compound & symmetry & theory & bulk elastic modulus [GPa] & experiment \\
\hline
WC & P63/mmc & DFT-PBEsol & 401 & WC (WC type, P-6m2): bulk modulus = 384 GPa \\
Cu$_2$MnSnS$_4$ & Fmm2 & DFT-PBEsol & 76 & - \\
Co$_3$PtNi$_2$ & P2/m & PET-OMat-S (machine-learned potential) & 174 & - \\
ScTaPt$_4$Ga$_2$ & P-6m2 & MACE-MPA-0 (machine-learned potential) & 179 & - \\